- polar o-phase (Pca21) HfO₂ (010) film with 6 layers of metal ions and vacuum on both sides, polar axis c, with 2 × (O replaced by NH) on each face per 26 Å² cell: one-shot HSE06 on r2SCAN+rVV10 orbitals and geometries (remark: not checked against measurements; sensitive to the arrangement of H; the k-mesh can miss a band edge) ionization energy averaged over both surfaces 6.17 eV, electron affinity averaged over both surfaces 1.64 eV, computed band gap (counting any surface states) 4.53 eV
- unsupported 5-cation-layer ZrO₂ (101) slab cleaved from the tetragonal P42/nmc phase, indexed on a 3.6 × 3.6 × 5.2 Å cell, with 1 NH3 taken up on each face per 45 Å² cell: r2SCAN+rVV10 (remark: not checked against measurements; sensitive to the arrangement of H; the k-mesh can miss a band edge) ionization energy averaged over both surfaces 5.72 eV, electron affinity averaged over both surfaces 1.41 eV, computed band gap (counting any surface states) 4.32 eV
- freestanding (111)-oriented monoclinic Hf₀.₅Zr₀.₅O₂ (P21/c) thin film with a thickness of 5 cation layers, Hf and Zr in alternate planes, with 2 × (O replaced by NH) on each face per 49 Å² cell: one-shot HSE06 on r2SCAN+rVV10 orbitals and geometries (remark: not checked against measurements; sensitive to the arrangement of H; the k-mesh can miss a band edge) ionization energy averaged over both surfaces 6.72 eV, electron affinity averaged over both surfaces 1.49 eV, computed band gap (counting any surface states) 5.24 eV
- freestanding (101)-oriented rutile GeO₂ (P42/mnm) film 4 cation layers thick, bare: r2SCAN+rVV10 (remark: the same calculation in HSE06 missed its lab check; the k-mesh can miss a band edge) ionisation energy I from bulk E_v (mean of top and bottom faces) 7.76 eV